## InAlGaP3 (Cc)
optB88-vdW results
hole eff. mass (directional harmonic avg.): 0.228 mₑ

## ZrSnGe2O8 (Imm2)
GGA-PBEsol results
hole eff. mass (directional harmonic avg.): 1.583 mₑ